Simulation summary

Within PBEsol, InGa6P7 (R3m) is found to have a softest optical mode frequency at q = 0 (negative if unstable) of 39.88 1/cm.